At the PET-OMat-S (machine-learned potential) level, In3P2As in P6_3mc, hexagonal shows an elastic constant C44 of 24.53 GPa, a Poisson's ratio (Hill average) of 0.273, a Vickers hardness (empirical estimate) of 4.317 GPa, a longitudinal speed of sound in a polycrystal of 4.345 km/s, a transverse speed of sound in a polycrystal of 2.429 km/s and an elastic Debye temperature of 266.7 K.
According to DFT-PBEsol, AgCuIn2Te4 in I-42m, tetragonal has an elastic constant C44 of 23.85 GPa, a Poisson's ratio (Hill average) of 0.341, a longitudinal speed of sound in a polycrystal of 3.414 km/s, a transverse speed of sound in a polycrystal of 1.678 km/s and an elastic Debye temperature of 178.1 K.